HSE06 ΔSCF on r2SCAN+rVV10 geometries predicts that a Si atom (in C6H16NSi; bonded to 2 H and N, and to O of the surface) of reacted SiH3(NiPr2) (split into C6H16NSi (on Al and O) and H (on Al)) on bare α-Al2O3(0001) (coverage 0.73 per nm²) (remark: its lab check passed, but had no case like this; other products may be lower) has a Si 2p3/2 binding energy (referenced to the vacuum level of the adsorbate-free surface, calibrated to one measured line) of 107.13 eV.
DFT-r2SCAN gives an O atom (bonded to 1 In and 2 Zn; 3.90 Å from the defect) at interstitial H (charge +1; as a hydroxyl; nearest metals Zn at 2.5 Å, In at 2.7 Å, Zn at 2.8 Å, Ga at 3.0 Å and Zn at 3.0 Å) in amorphous In-Ga-Zn-O (In:Ga:Zn = 1:3:2) (remark: not checked against measurements; a learned potential made the glass; without the cell's charged background, about 0.2 eV higher per unit of positive charge; with the core hole its sign may differ) an initial-state O 1s binding energy relative to the average for oxygen in the defect-free film of -0.30 eV and a change in the atom's initial-state O 1s binding energy on introducing the defect of 0.07 eV.
r2SCAN+rVV10 gives S/Ni(111) with 9.6 S atoms nm⁻² adsorbed on the originally clean surface (in-plane supercell area: 0.62 nm2) (remark: a rebuilt layer, which a real surface needn't reach; its electronic state is in doubt) a Q_Bader (mean) of added S bound to 4 Ni of -0.56 e and an average S–Ni distance for added S with 4 bonded Ni neighbours of 2.207 angstrom.
r2SCAN+rVV10//rev-vdW-DF2 predicts that splitting of chemisorbed SiI2OH into adsorbed SiIOH and an iodine adatom on Si-terminated MoSi2(112) with the tetragonal structure (remark: the same calculation in rev-vdW-DF2 missed its lab check) has an activation energy from the adsorbed reactant of 0.17 eV.
PBE0-D3(BJ)//ωB97X-D3(BJ) predicts that the gas-phase ion-pair formation e⁻ + HfCl2(OEt) → HfCl2⁻ + OEt⁺ (rearranged) + e⁻ (remark: not checked against measurements) has a 0 K thermochemical limit for the reaction of 10.30 eV.
r2SCAN+rVV10 predicts that RuO4 at the OH-terminated 4H-SiC(0001) surface, one OH per topmost Si (1.02 intact molecules per nm²) (remark: not checked against measurements; the gap nearly closes, so it's sensitive to the cell and method; an idealized termination) has an energy of adsorption, negative when adsorption is favorable of -0.40 eV.
r2SCAN+rVV10//rev-vdW-DF2 gives CHCHCHCCH* → CHCHCCH* + CH* on Si-terminated IrSi(011) (lattice parameters b < a < c) (remark: the same calculation in rev-vdW-DF2 missed its lab check) an activation energy from the adsorbed reactant of 1.51 eV.
a mean-field microkinetic model on RPBE//rev-vdW-DF2 (worse than guessing on published processes) predicts that thermal ALD of Ni2Si on Ni-terminated δ-Ni2Si(100) (axes b < a < c) from NiCp2, then SiH3CH3 (doses: 10 Pa for 2 s then 100 Pa for 10 s, with 5 s purges) (remark: this model missed its lab check; the model has no sink for the precursor's carbon, so any that stays limits growth; saturation is unsure, as dense layers rebuild the surface; no growth of Ni2Si; that may be false, as this functional puts deposition too far uphill) has a net growth per cycle (GPC) of Ni at 100 °C of 0.00 atoms/nm², a net growth per cycle (GPC) of Si at 100 °C of 0.00 atoms/nm², a net growth per cycle (GPC) of Ni at 200 °C of 0.00 atoms/nm² and a net growth per cycle (GPC) of Si at 200 °C of 0.00 atoms/nm².
HSE06 + one-dimensional multiphonon theory gives Hf on Si's site next to interstitial H in alpha-quartz SiO2 (P3221) (net spin 1 μB at charge 0 and 0 μB at charge -1, in a metastable form at charge 0) (remark: one charge is never the lowest (negative U); one vibration describes it poorly; other routes probably dominate; depends on where the coupling is taken; such values missed their lab check badly, and real capture can be far faster) a σ_p (direct multiphonon, 300 K, q = -1) of 2e-18 cm², a σ_p (direct multiphonon, 150 K, q = -1) of 2.4e-18 cm², a σ_p (direct multiphonon, 450 K, q = -1) of 3e-18 cm², a C_p (300 K, direct multiphonon capture, defect charge q = -1 before capture) of 1.1e-11 cm³/s and a thermal activation energy of σ_p near 300 K, hole capture by the defect in charge state -1 of 0.01 eV.
DFT-r2SCAN predicts that interstitial H diffusion in ZrB2 (P6/mmm, no. 191) ((001) in-plane diffusion, highest-lying saddle configuration, hydrogen neighboured by 2 B) has a ħω of H (softer of two modes perpendicular to the path, fixed host) of 218 meV and a higher vibrational energy ħω of H perpendicular to the migration path (host atoms fixed) of 242 meV.
harmonic transition-state theory on rev-vdW-DF2 predicts that the reaction CH3CH2CH2* → CH3CHCH2* + H* on Ru/Si-terminated CsCl-type RuSi(110) (remark: this method missed its lab check on barriers) has a log10 k_fwd (s⁻¹) at 200 °C of 6.4, a log10 k_fwd (s⁻¹) at 300 °C of 7.6, a log10 k_fwd (s⁻¹) at 400 °C of 8.4 and a common logarithm of the rate constant of the back reaction in s⁻¹ per site, at 300 °C and unit coverages of 5.9.
r2SCAN+rVV10//rev-vdW-DF2 gives BI(ads) on Mo(110) (remark: the same calculation in rev-vdW-DF2 missed its lab check; some starts fell apart, so it may be short-lived) a formation energy referenced to gas-phase BH3, HI and H2 of -2.83 eV.
rev-vdW-DF2//r2SCAN+rVV10 predicts that the etch step (*Si)3Si• + Cl2(g) → (*Si)3SiCl + Cl(g) (the dangling bond taking Cl from Cl2) on (111)-oriented silicon in which every top surface atom carries one H atom (lateral cell size: 1.15 nm²) (remark: not checked against measurements; without the halogen atom's spin-orbit coupling) has a reactant adsorption energy (negative if bound) of -0.29 eV.
DFT-r2SCAN gives an O atom (bonded to 3 In; 3.28 Å from the defect) at interstitial H (charge +1; as a hydroxyl; nearest metals Zn at 2.5 Å, Zn at 2.6 Å, Ga at 2.7 Å, In at 2.7 Å and In at 2.9 Å) in amorphous In-Ga-Zn-O (In:Ga:Zn = 2:2:1) (remark: not checked against measurements; a learned potential made the glass; without the cell's charged background, about 0.2 eV higher per unit of positive charge; with the core hole its sign may differ) an initial-state O 1s binding energy relative to the average for oxygen in the defect-free film of -0.11 eV and a change in the atom's initial-state O 1s binding energy on introducing the defect of 0.04 eV.
ωB97M-V//ωB97X-D3(BJ) gives the formation of RuO3(NH2NH)(OH) from RuO4 and N2H4 via gas-phase addition (remark: not checked against measurements; a species has a lower, rearranged form) a heat of reaction ΔH at 298 K of 9.0 kJ mol⁻¹, a Gibbs free energy of reaction at 100 °C and 1 bar of 62.2 kJ mol⁻¹, a Gibbs free energy of reaction at 200 °C and 1 bar of 76.4 kJ mol⁻¹, a Gibbs free energy of reaction at 300 °C and 1 bar of 90.2 kJ mol⁻¹ and a Gibbs free energy of reaction at 400 °C and 1 bar of 103.7 kJ mol⁻¹.
ωB97X-D3(BJ) predicts that gaseous Se(SiH3) (name: (silyl)selenium) has a ZPE correction of 0.679 eV, a lowest harmonic vibrational frequency of 402 cm-1 and a harmonic wavenumber of the highest-frequency mode of 2263 cm-1.
HISS predicts that O interstitial in amorphous In-Ga-O (In:Ga = 2:1) (site of a peroxide dumbbell at defect charge 0, one O lying 1.90 Å from Ga and 2.28 Å from In, its partner 1.89 Å from Ga and 2.48 Å from In) (remark: a learned potential made the glass; not checked against measurements, and a related check on crystals missed; one site in one model) has a charge-state transition level (0/2−) under the CBM of 1.03 eV and a charge-state transition level (0/2−) referenced to the VBM of 2.28 eV.
DFT-r2SCAN gives gallium-doped wurtzite Al0.67Sc0.33N (8.33% of cation sites) ((0001) thin film under +3% biaxial strain, one quasirandom Al28Sc16Ga4N48 supercell, monodomain state) (remark: not checked against measurements) an e33 of 3.48 C/m2, an e31 of -0.63 C/m2, an e15 of -0.06 C/m2 and an effective e31 of a clamped film of -3.53 C/m2.
ωB97M-V//r2SCAN+rVV10 predicts that tetrakis(dimethylamido)hafnium adsorbed on amorphous HfO2 surface with an OH density of 6.7 nm⁻² (1.19 nm² periodic slab model) (remark: not checked against measurements; includes a rearrangement of the surface; one patch of a glass that a learned potential made) has an energy of molecular adsorption, with negative values meaning bound of -2.20 eV.
rev-vdW-DF2 predicts that interstitial H at the coincidence interface of B20 CoSi(001) with two sheets of graphene (one solute atom per 0.77 nm², matched at 4:15 surface cells, rotated by 15°, graphene strained by 0.8% and -3%) (remark: not checked against measurements; an idealized interface, with no sites tried inside the graphene; the interface was relaxed in a higher electronic state) has an E_seg at the most stable site, relative to a bulk CoSi interstitial site (negative = bound) of -0.87 eV.
B2GP-PLYP-D3(BJ)//ωB97X-D3(BJ) predicts that gaseous TeS (name: tellurium monosulfide) (remark: the singlet is spin-contaminated, so the true gap is probably about twice this) has a singlet–triplet electronic energy gap (E_S − E_T) of 0.23 eV.
harmonic transition-state theory on r2SCAN+rVV10//rev-vdW-DF2 predicts that the decomposition of surface-bound CH3N(CH2)CH3 to surface-bound CH3N(CH)CH3 and hydrogen adatom on Ir(111) (remark: the same calculation in rev-vdW-DF2 missed its lab check on barriers) has a log10 k_fwd (s⁻¹) at 200 °C of 10.5, a log10 k_fwd (s⁻¹) at 300 °C of 10.9, a log10 k_fwd (s⁻¹) at 400 °C of 11.2 and a common logarithm of the rate constant of the back reaction in s⁻¹ per site, at 300 °C and unit coverages of 6.7.
PBEsol on rescaled r2SCAN geometries gives the bound H–vacancy pair, with the vacancy on the C site, in Ti2AlC (P6_3/mmc, no. 194) (hydrogen absorbed from gaseous H2 at a site bordered by 6 Ti, counting the cost of creating the vacancy by moving one C to its elemental phase) (remark: not checked against measurements) a dissolution energy neglecting zero-point vibrations of 2.29 eV and a ΔE_sol (with r2SCAN ZPE correction) of 2.31 eV.
HSE06 on r2SCAN+rVV10 geometries predicts that monoclinic (P21/c) Hf0.5Zr0.5O2 with Al on 6.25% of the cation sites, compensating vacancies on 1.56% of the O sites and uncompensated vacancies on 3.12% of the O sites (stress-free, one quasi-random Hf15Zr15Al2O61 cell) (remark: not checked against measurements) has a ΔE relative to the polar Pca2_1 phase of -34.5 meV per formula unit.
r2SCAN on r2SCAN+rVV10 geometries gives a Sb atom (bonded to 3 O) of gaseous triethoxoantimony (Sb(OEt)3) (isolated, in vacuum) a ground-state q_Bader(Sb) of 1.87 e and a Bader charge on core-ionised Sb, counting the hole's positive charge of 2.25 e.
r2SCAN on HSE06 geometries gives Pt in an interstitial position (Pt(i)) in beta-Si3N4 (P6_3/m, no. 176) (charge -1, spin 1/2, about C3h symmetry, nucleus: Si with 4 N at 1.73 to 1.74 Å, 6.06 Å from the atom with the most spin, mean of 6 alike) (remark: this charge is never the stable one; the isotropic part lacks core polarization) a ²⁹Si a_iso of -1.52 MHz and a silicon-29 dipolar hyperfine coupling constant (A∥ − A_iso)/2 of -0.05 MHz.
DFT-r2SCAN predicts that F trapped at a vacancy of Si in TaSi2 (P6222) (F next to 1 Si and 1 Ta) has a lowest of the three local vibrational mode energies of F (host atoms fixed) of 31 meV, a second-lowest of the three local vibrational mode energies of F (host atoms fixed) of 38 meV and a highest of the three localised-mode energies of fluorine (frozen host) of 41 meV.
PBEsol ΔSCF on r2SCAN+rVV10 geometries gives a C atom (in C5HF6O2, which has no bond to the surface; bonded to 3 F and C; one of 2 alike) of reacted hexafluoroacetylacetone (enol) (split into C5HF6O2 (with no bond to the surface) and H (on N)) on AlN(0001) with three NH2 and one NH3 per four outermost Al atoms, one on each (θ = 1.00 nm⁻²) (remark: not checked against measurements; the slab has an unscreened polarization field; other products may be lower) a C 1s photoelectron binding-energy shift ΔE_b measured from the C of a free hexafluoroacetylacetone (Hhfac) molecule that is bonded to 3 F and C at heavy-atom distances of 1.34, 1.34, 1.34 and 1.52 Å of -3.21 eV.
transition-state theory with Eckart tunneling on PBE0-D3(BJ)//ωB97X-D3(BJ) predicts that the gas-phase reaction Hf(CH3)2Cp2 + SiF(OH)(OSiH3)2 → Hf(OSiF(OSiH3)2)(CH3)Cp2 + CH4 (second reactant: a molecular model of a silanol beside a fluoride; surface modeled: silica) (remark: not checked against measurements; overstated, as the saddle lies below the reactants) has a log10 of the high-pressure-limit rate constant (cm³ molecule⁻¹ s⁻¹) at 100 °C of -18.8, a log10 of the high-pressure-limit rate constant (cm³ molecule⁻¹ s⁻¹) at 200 °C of -18.7, a log10 of the high-pressure-limit rate constant (cm³ molecule⁻¹ s⁻¹) at 300 °C of -18.7 and a log10 of the high-pressure-limit rate constant (cm³ molecule⁻¹ s⁻¹) at 400 °C of -18.6.
PBEsol (partly with r2SCAN force constants) + T-matrix and Boltzmann transport predicts that Cl replacing P (Cl(P)) in cubic GaP (q = +2, n_def = 1 × 10²⁰ cm⁻³, no scattering by free carriers) (remark: the same calculation in r2SCAN missed its lab check on dopants that give free carriers; the defect's scattering is probably a little low) has a mean defect scattering rate of 0.5 THz phonons of 0.031 ns⁻¹, a mean defect scattering rate of 1 THz phonons of 0.63 ns⁻¹, a mean defect scattering rate of 1.5 THz phonons of 5.6 ns⁻¹, a mean defect scattering rate of 2 THz phonons of 54 ns⁻¹ and a mean defect scattering rate of 3 THz phonons of 52 ns⁻¹.
a collision-limit estimate on r2SCAN-D4//PBE0-D3(BJ) gives the gas-phase reaction MnCp(CO)2(OH2) → MnCp(CO)2 + H2O (remark: not checked against measurements; a ground state's spin is unsure) a log10 of the upper-bound first-order rate constant (s⁻¹) in the high-pressure limit at 200 °C of 10.8, a log10 of the upper-bound first-order rate constant (s⁻¹) in the high-pressure limit at 300 °C of 12.1 and a log10 of the upper-bound first-order rate constant (s⁻¹) in the high-pressure limit at 400 °C of 13.0.
r2SCAN+rVV10 gives an O atom (in CO; bonded to C) of reacted COS (split into CO (on Ru) and S (on Ru)) on bare (0001)-oriented ruthenium surface (θ = 0.99 nm⁻²) (remark: other products may be lower) an O–C bond length of 1.15 angstrom and a height relative to the topmost heavy atom of the surface before adsorption of 3.1 angstrom.